Within ωB97X-D3(BJ), the gas-phase ligand exchange Ru(acac)2(CO)2 + AlH3 → RuH(acac)(CO)2 + AlH2(acac) (acac: acetylacetonate) is found to have an internuclear separation of the reacting Ru–O bond in the first reactant of 2.05 Å, a BO_Mayer(Ru–O) of the reacting bond in reactant 1 of 0.96, a Hirshfeld charge q_Ru in reactant 1 of 0.45 e, a reacting Al-H bond distance in reactant 2 of 1.59 Å, a BO_Mayer(Al–H) of the reacting bond in reactant 2 of 0.95 and a Hirshfeld partial charge on the Al atom of the second reactant of 0.49 e.
Within RPBE + transition-state theory with a kT/h prefactor, an unsaturated bond on a Ga atom bonded to three As atoms, close to the interface of HfO2 on GaAs(110) (1.0 Å into the GaAs from interface 1, the upper (110) face of GaAs against HfO2, total charge 0, reaction: Ga-H → bare Ga + H in a nearby bond) (remark: one path at one site in one model; the bonds that change differ from those named; not checked against measurements) is found to have a log10(k_forward [s⁻¹]), ZPE included, at 125 °C of -6.4, a log10(k_forward [s⁻¹]), ZPE included, at 400 °C of 1.7, a common logarithm of the zero-point-corrected back-reaction rate in s⁻¹ at 125 °C of 5.8 and a common logarithm of the zero-point-corrected back-reaction rate in s⁻¹ at 400 °C of 8.9.